PET-OMAD-S (machine-learned potential) gives SnGeSiN4 [Pm] a volume of 13.0 Å³ per atom.
MACE-MPA-0 (machine-learned potential) gives ZrHfBa2O6 [P4/mmm] (at p = 3 GPa) a volume of 14.9 Å³ per atom.